Calculated properties

monoclinic Co2B (dicobalt boride) [C2/m] by r²SCAN -> average distance from the Co site to its first coordination shell 2.383 angstrom